Simulation summary

| crystal | system | theory | remark | result |
|---|---|---|---|---|
| 2×1-reconstructed clean Si(001) surface at −1.5% biaxial in-plane strain | reaction BH3(g) → BH2* + H* (dissociative adsorption) at the two atoms of one dimer (bare Si and bare Si), surface supercell of 2.29 nm² | r2SCAN+rVV10 | this method missed its lab check on barriers | activation barrier from the adsorbed state 0.08 eV; E_TS − E(separated reactants) -2.08 eV; E_a,rev 0.04 eV |
| low-cristobalite SiO2(101) with 4.9 single silanol groups per square nanometre | reaction O-Hf(OMe)3* + H2O + H2O → O-Hf(OH)(OMe)2* + MeOH + H2O (co-reactant's ligand exchange; following O-H* + Hf(OMe)4 → O-Hf(OMe)3* + MeOH; the grafted Hf is bonded to one O and one OH of the surface), surface supercell of 1.63 nm² | ωB97M-V//r2SCAN+rVV10 | r2SCAN+rVV10 missed its lab check on barriers; a lower path may exist | activation barrier from the adsorbed state 0.65 eV; E_TS − E(separated reactants) -1.12 eV; barrier for the back reaction of the adsorbed products 0.33 eV; overall energy barrier including desorption (largest rise from any state to a later one) 1.80 eV |
| Si0.5Ge0.5(100)-(2×1), with one H on each dimer atom | etch step (*Si)SiF3 + HF(g) → *SiH + SiF4(g) (HF breaking the last Si-Si back bond; once the site has reacted with 2 HF), at a site where one Si atom starts bonded to F at 1.58, F at 1.59, F at 1.59, Si at 2.33 Å, 1.22 nm² cell | r2SCAN+rVV10 | this method missed its lab check on barriers; one random arrangement of the alloy | intrinsic activation energy (relative to the adsorbed reactant) 1.49 eV; E_TS − E_separated reactants 1.18 eV; E_TS − E_products(ads) 2.99 eV |